Calculated properties

formula & symmetry & theory & CBM effective mass [m0] \\
\hline
AgNCO & R3m, rhombohedral & LDA & 0.71 \\